* Al at the Σ7 (321)[-111] symmetric tilt grain boundary in fcc Cu, substituting for Cu, 1.05 solute atoms per nm²: PBEsol + Landauer transport (remark: the same calculation in r2SCAN missed its lab check on pure metals' clean boundaries; may not be converged) increase in resistance-area product over the clean boundary -0.007 fΩ m², area-specific resistance 0.148 fΩ m², average probability of electron reflection 14.5 %, conductance per area from the Landauer formula 0.9795 ×10¹⁵ S/m²
* S solute occupying an interstitial site at a Σ75 (3 -4 0)/(2 -11 10) asymmetric boundary in bcc Mo, θ = 52.2°, site no. 13 of 93 in order of increasing energy from a machine-learning potential, 0.67 solutes per nm²: r2SCAN + Landauer transport (remark: this method missed its lab check on pure metals' clean boundaries) increase in resistance-area product over the clean boundary 0.024 fΩ m², area-specific resistance 0.968 fΩ m², mean electron reflectivity seen from the (3 -4 0) grain 53.6 %, mean electron reflectivity seen from the (2 -11 10) grain 52.9 %, conductance per area from the Landauer formula 0.5503 ×10¹⁵ S/m²
* Cl-doped Σ7 (321)[-111] symmetric tilt grain boundary of fcc Rh, substitutional at Rh site, 3.7 solute atoms/nm²: LAK + Landauer transport (remark: the same calculation in r2SCAN missed its lab check on pure metals' clean boundaries; the solute changed the boundary's structure; may not be converged) increase in resistance-area product over the clean boundary 0.046 fΩ m², area-specific resistance 0.541 fΩ m², average probability of electron reflection 55.7 %, conductance per area from the Landauer formula 1.030 ×10¹⁵ S/m²
* H at the symmetric tilt GB in hcp Ru with boundary plane (11-21) and tilt axis [1-100], interstitial solute, areal density 1.19 nm⁻²: r2SCAN + Landauer transport (remark: this method missed its lab check on pure metals' clean boundaries; the solute hardly binds there; the solute's site lies off the boundary plane; may not be converged) increase in resistance-area product over the clean boundary 0.011 fΩ m², area-specific resistance 0.407 fΩ m², average probability of electron reflection 38.9 %, conductance per area from the Landauer formula 0.9565 ×10¹⁵ S/m²
* nickel incorporated on aluminum sites at the Σ9 symmetric tilt GB (plane (221), rotation axis [1-10]) in CsCl-type NiAl, 4.06 solute atoms/nm²: PBEsol + Landauer transport (remark: the same calculation in r2SCAN missed its lab check on pure metals' clean boundaries; a lower structure may exist; may not be converged) increase in resistance-area product over the clean boundary 0.1 fΩ m², area-specific resistance 1.16 fΩ m², average probability of electron reflection 55.2 %, conductance per area from the Landauer formula 0.4766 ×10¹⁵ S/m²